First-principles data

At the r²SCAN+rVV10 level, a T-phase (P42/nmc) ZrO₂ (101) film with 5 layers of metal ions and vacuum on both sides (indexed on a 3.6 × 3.6 × 5.2 Å cell, with 1 × (3 O replaced by 2 N) on each face per 45 Å² cell) (remark: not checked against measurements; it may have no barrier to the lower form; only metastable; the k-mesh can miss a band edge) shows an electron affinity from the bulk band edge for the surface with the higher vacuum level of 2.70 eV and an EA (bulk band edge, lower-vacuum-level surface) of 2.34 eV.
At the HSE06 on r²SCAN+rVV10 geometries level, a free-standing (001) film of 3 cation layers cut from polar orthorhombic (Pca21) Hf0.5Zr0.5O2 (polar axis c, Hf and Zr in alternate planes, with 1 × (F⁻ added on the positive face and O replaced by F on the negative face) per 26 Å² cell) (remark: not checked against measurements; the k-mesh can miss a band edge) shows a bulk-based EA of the positively polarized surface of 1.81 eV and a χ (bulk CBM, P⁻ surface) of 3.19 eV.
According to one-shot HSE06 on r²SCAN+rVV10 orbitals and geometries, a vacuum-separated HfO₂ (211) slab containing 4 cation planes and constructed from the antipolar orthorhombic structure (space group Pbca) (indexed on a 10.0 × 5.2 × 5.0 Å cell, bare) (remark: not checked against measurements; the k-mesh can miss a band edge) has a bulk-referenced electron affinity (average of the two surfaces) of 2.25 eV.